Crystal, Method, Remark, Barrier height for holes going from the film to the substrate [eV], Barrier height for electrons going from the substrate to the film [eV]
CdP2 (010) (Pna21)/ZnP2 (001) (P43212) stack, r2SCAN+rVV10 with HSE06 band edges, -, 0.86, 0.85
Gd3GaO6 (110) (Cmc21)/Si2N2O (110) (Cmc21) stack, r2SCAN+rVV10 with HSE06 band edges, 4f levels left out, -0.51, -1.84
AlNbO4 (20-1) (C2/m)/La2O3 (01-11) (P-3m1) stack, r2SCAN+rVV10 with HSE06 band edges, -, -0.20, -0.35
I-42d ZnSiAs2(110) on P-4m2 AlGaAs2(100) [zincblende (110)], r2SCAN+rVV10 with HSE06 band edges, not checked against measurements, 0.14, 0.08
ErNiSb (110) (F-43m)/CaMg2N2 (0001) (P-3m1) stack, r2SCAN+rVV10 with HSE06 band edges, 4f levels left out, 1.82, -1.09
"F-43m ZnSe(100) on P-4m2 Ga2AsP(001) [zincblende (100)], fit 4", r2SCAN+rVV10, not checked against measurements, -0.30, 0.09
HfS2 (0001) (P-3m1)/BaSnF6 (11-20) (R-3) stack, r2SCAN+rVV10 with HSE06 band edges, -, 4.11, -1.80
I-42d ZnSnAs2(110) on P-4m2 AlGaAs2(100) [zincblende (110)], hybrid DFT (HSE06), not checked against measurements, 0.35, -0.75